Simulation summary

Within LAK on r2SCAN geometries, an O atom (bonded to 3 Ga; 2.34 Å from the defect) at an O vacancy (charge +2; the missing O was bonded to 3 Ga; nearest metals Ga at 2.6 Å, Ga at 2.8 Å, Ga at 2.8 Å, Ga at 3.0 Å and Ga at 3.2 Å) in amorphous Ga₂O₃ (remark: such values missed their lab check; a learned potential made the glass) is found to have a quadrupole coupling C_Q of ¹⁷O of 5.71 MHz. The reaction Si-CH3 + HCl → Si-Cl + CH4 of one molecule with one Si-CH3 bond in porous OSG (SiCOH) with CH3/Si = 2/3 (Si₂₇C₁₈O₄₅H₅₄ cell) (attack on Si bonded to 3 O and 1 C, cleaving one typical 1.83 Å bond to C that carries 3 H and 1 Si, at 110°, 111° and 111° to that bond) was studied in transition-state theory on r2SCAN+rVV10 (remark: not checked against measurements; the glass is a bond-switching model; no tunnelling or back reaction), where its log10 of the prefactor in s⁻¹ (including the zero-point term, 25 °C) equals 12.0, its log10 of the rate constant in s⁻¹ (once the molecule is beside the bond, 400 °C) equals -3.2, its log10 of the rate per bond in s⁻¹ (in equilibrium with the gas at 1 bar, 400 °C) equals -7.1, its log10 of the prefactor in s⁻¹ (including the zero-point term, 400 °C) equals 11.9, its log10 of the rate constant in s⁻¹ (once the molecule is beside the bond, 900 °C) equals 3.2 and its log10 of the rate per bond in s⁻¹ (in equilibrium with the gas at 1 bar, 900 °C) equals -1.7. The reaction Ru(PhEt)(Et-chd) → Ru(PhEt)* + Et-chd (Ru(PhEt)(Et-chd) = (1-ethyl-1,4-cyclohexadiene)(ethylbenzene)ruthenium) on methylated amorphous SiO2 (a model of SiOCH), with 2.8 Si-CH3 and 1.4 OH per nm² (1.45 nm² cell, gas at 10 Pa) was studied in transition-state theory on HSE06-D3(BJ)//r2SCAN+rVV10 (remark: r2SCAN+rVV10 missed its lab check on sticking probabilities; a lower path may exist; an upper limit; from a constrained structure, not a true saddle; one patch of a glass that a learned potential made; the slab may have a lower form; with estimated vibrations), where its Arrhenius activation energy of the reaction from the adsorbed state (250 °C) equals 1.81 eV, its log10 of the rate constant of the reaction from the adsorbed state in s⁻¹ (250 °C) equals -5.4 and its log10 of the reaction probability per collision (250 °C) equals -15.3. Within ωB97X-D3(BJ), gaseous Mo(C2H4) (name: (ethylene)molybdenum) is found to have a Mo-C distance (center to ligand) of 2.103 Å. Within r2SCAN + T-matrix and Boltzmann transport, In-site Ge (Ge_{In}) in indium gallium zinc oxide [R3m, No. 160] (orientationally averaged, ordered configuration, 1×10²⁰ cm⁻³ defects in the +1 charge state, without scattering by free carriers) (remark: this method missed its lab check on dopants that give free carriers; the defect's scattering is probably a little low; the real, disordered material conducts heat much less well) is found to have a lattice thermal conductivity at 300 K (with only the defect's force-constant change) of 23.4 W/(m K). The [11̄0] step on the (110) surface of tantalum [Im3̄m, No. 229] (unreconstructed, monatomic step, from vicinal (3 3 2̄), terrace width 4.9 Å) was studied in GGA-PBEsol (remark: the same calculation in r2SCAN+rVV10 missed its lab check), where its step formation energy per period equals 921 meV and its step formation energy per length equals 198.4 meV/Å. an adlayer of C6H6 on Mo/N-terminated β-Mo2N(001) (1.08 nm² cell) was studied in r2SCAN+rVV10//rev-vdW-DF2 (remark: not checked against measurements), where its mean adsorption energy per adsorbate (negative if bound) (0.9 per nm²) equals -2.86 eV and its mean adsorption energy per adsorbate (negative if bound) (1.9 per nm²) equals -2.89 eV. Within ωB97X-D3(BJ), gaseous MgF (name: magnesium monofluoride) is found to have a Mg-F distance of 1.771 Å.